First-principles data

crystal	symmetry	case	method	remark	result	experimental value
Hf1 O4 W1	P2_1, monoclinic	-	DFT-PBE	-	volume per atom 11.1 Å^3/atom	-
ordered PbS0.2Se0.4Te0.4	R3m, rhombohedral	(0 1 0) facet, 6.6 Å thick layer	DFT-PBE	-	EA 3.97 eV	-
LaAlGe	I41md	(110) surface, 6.2 Å film	DFT-PBE	-	E_vac − EF 3.46 eV	-
Al1 As3 In2	I-4m2, tetragonal	(1 0 0) facet, 6.3 Å thick layer	DFT-PBEsol	-	E_vac − E_VBM 5.00 eV	-
zirconium nitride	P6_3/mmc, hexagonal	(10-10) facet, 5.5 Å thick layer	DFT-PBEsol	-	E_vac − EF 3.48 eV	ZrN (Fm-3m): work function = 3.9 eV
ordered Zn0.6Cd0.4S0.8Se0.2	Cm, monoclinic	-	DFT (LDA)	doubtful: it includes the strain energy of another functional's geometry	mixing energy relative to Cd5S4Se and Zn5S4Se in the Imm2 structure 9.535 meV/atom	-
ordered In0.6Al0.4P	R3m, rhombohedral	(11-20) facet, 6.1 Å thick layer	AM05	-	EA 4.61 eV	-
ordered InAs0.25P0.75	P-43m, cubic	Si incorporated on the P sublattice, substitution level 1/12	DFT-r2SCAN	doubtful	energy of substitution 1.84 eV	-
Cd4Ca4AsP3Cl4	P-6m2	-	DFT-PBE	-	calculated band gap 0.23 eV	-
Au1 Y1 Zn4	P6/mmm, hexagonal	Ag incorporated on the Au sublattice, Ag doping level: 16.7%	DFT-PBE	-	mean density of states in a window of roughly ±0.4 eV centred on EF 0.411 states/eV per atom	-
Ag3 P7 Sn1	P2_1/m, monoclinic	(0 1 0) facet, 16.5 Å thick layer	DFT-PBEsol	-	surface energy σ 0.98 J m⁻²	-
Mo1 S4 Sn1	P-6m2, hexagonal	In incorporated on the Sn sublattice, In doping level: 11.1%	PBE+D3(BJ)	-	cell parameter a 3.366 Å; cell parameter along the c axis 11.87 Å; average distance from the dopant site to its 6 nearest neighbors 2.580 Å; change in cell volume per atom -0.172 %	-
ordered Cd0.5Zn0.5WO4	P2, monoclinic	-	DFT-PBE	-	calculated band gap 2.91 eV	-
ordered Zn0.5Cd0.5Se	P-4m2, tetragonal	-	Stillinger-Weber (force field)	-	frequency of the highest optical mode at Γ in the computed cell 314.7 cm-1; mixing energy relative to CdSe and ZnSe in the F-43m structure 14.24 meV/atom	-
demicheleite-(I) (BiSI)	Pnma	(010) surface, 4.2 Å film	PW91	doubtful: it includes the strain energy of another functional's geometry	surface energy σ 0.13 J m⁻²	-
α-cobalt sulfate	-	-	DFT-r2SCAN	-	max. atomic spin moment ms 2.574 Bohr magnetons	ordered moment = 3.3 μB (α, for Co, 4.2 K)